Calculated properties

| Formula | Symmetry | Method | Remark | ΔH_mix relative to Ti2Ni2GeSi (Pmn21) and Ti2Ni2SnSi (Pmn21) [meV per atom] |
|---|---|---|---|---|
| Ti4Ni4SnGeSi2 | Pm | DFT-r2SCAN | doubtful: it includes the strain energy of another functional's geometry | 12.70 |